Computed values

## SnHgCu$_{2}$TeS$_{3}$ (Cm, #8)
HSE06 with spin–orbit coupling results
number density of carriers of each sign without doping at room temperature: 1.6e+14 cm⁻³
number density of carriers of each sign without doping at 600 K: 8.7e+16 cm⁻³
number density of carriers of each sign without doping at 900 K: 1.1e+18 cm⁻³

## CdAl4As4S (R3m)
r2SCAN with spin–orbit coupling results
number density of carriers of each sign without doping at 900 K: 6.8e+14 cm⁻³

## magnesium beryllium tin arsenide (MgBeSn$_{2}$As$_{4}$) (I-4, #82)
r2SCAN with spin–orbit coupling results
remark: The undoped crystal's own electrons and holes change the coefficient by 10 μV/K or more up to 10¹⁸ per cm³ at 900 K, and the second set's often at heavier doping and lower temperature too. Those values hang on the gap, and on giving electrons and holes the same relaxation time. r2SCAN usually makes a gap too narrow. HSE06 gives these bands a gap of 1.20 eV
number density of carriers of each sign without doping at 600 K: 7.5e+15 cm⁻³
number density of carriers of each sign without doping at 900 K: 2.8e+17 cm⁻³

## Ba5Hf4S13 (I4/mmm)
HSE06 with spin–orbit coupling results
number density of carriers of each sign without doping at 900 K: 2.6e+16 cm⁻³

## Ba2Ca2As2O (I4/mmm)
r2SCAN with spin–orbit coupling results
remark: The undoped crystal's own electrons and holes change the coefficient by 10 μV/K or more up to 10¹⁸ per cm³ at 900 K, and the second set's often at heavier doping and lower temperature too. Those values hang on the gap, and on giving electrons and holes the same relaxation time. r2SCAN usually makes a gap too narrow. HSE06 gives these bands a gap of 0.97 eV
number density of carriers of each sign without doping at 600 K: 2.3e+16 cm⁻³
number density of carriers of each sign without doping at 900 K: 4.9e+17 cm⁻³

## Mo$_{2}$TeSe$_{2}$S (P3m1, #156)
HSE06 with spin–orbit coupling results
number density of carriers of each sign without doping at room temperature: 1.5e+20 cm⁻³
number density of carriers of each sign without doping at 600 K: 1.8e+20 cm⁻³
number density of carriers of each sign without doping at 900 K: 2.2e+20 cm⁻³

## copper hafnium telluride (Cu$_{4}$HfTe$_{4}$) (I-42m, #121)
r2SCAN with spin–orbit coupling results
remark: The undoped crystal's own electrons and holes change the coefficient by 10 μV/K or more up to 10¹⁸ per cm³ at 900 K, and the second set's often at heavier doping and lower temperature too. Those values hang on the gap, and on giving electrons and holes the same relaxation time. r2SCAN usually makes a gap too narrow. HSE06 gives these bands a gap of 1.88 eV
number density of carriers of each sign without doping at 900 K: 7.4e+16 cm⁻³

## lead oxide (PbO$_{2}$) (C2/m, #12)
r2SCAN with spin–orbit coupling results
remark: The undoped crystal's own electrons and holes change the coefficient by 10 μV/K or more up to 10¹⁹ per cm³ at 300 K, up to 10²⁰ at 600 K and up to 10²¹ at 900 K, and the second set's often at heavier doping and lower temperature too. Those values, of which some even have their sign reversed, hang on the gap, and on giving electrons and holes the same relaxation time. r2SCAN usually makes a gap too narrow. HSE06 gives these bands a gap of 0.77 eV
number density of carriers of each sign without doping at room temperature: 2.7e+18 cm⁻³
number density of carriers of each sign without doping at 600 K: 1.9e+19 cm⁻³
number density of carriers of each sign without doping at 900 K: 4.9e+19 cm⁻³

## Y3Au3Sb4 (I-43d)
HSE06 with spin–orbit coupling results
number density of carriers of each sign without doping at 600 K: 2.5e+16 cm⁻³
number density of carriers of each sign without doping at 900 K: 8.5e+17 cm⁻³

## indium molybdenum selenide (InMo$_{3}$Se$_{3}$) (P6$_{3}$/m, #176)
HSE06 with spin–orbit coupling results
number density of carriers of each sign without doping at room temperature: 4.5e+19 cm⁻³
number density of carriers of each sign without doping at 600 K: 6.5e+19 cm⁻³
number density of carriers of each sign without doping at 900 K: 9.1e+19 cm⁻³

## CuTe$_{2}$Br (P2$_{1}$/c, #14)
HSE06 with spin–orbit coupling results
number density of carriers of each sign without doping at 600 K: 1e+15 cm⁻³
number density of carriers of each sign without doping at 900 K: 1.3e+17 cm⁻³

## orthorhombic PdS$_{2}$ (Pbca, #61)
HSE06 with spin–orbit coupling results
number density of carriers of each sign without doping at 600 K: 2.9e+16 cm⁻³
number density of carriers of each sign without doping at 900 K: 8.9e+17 cm⁻³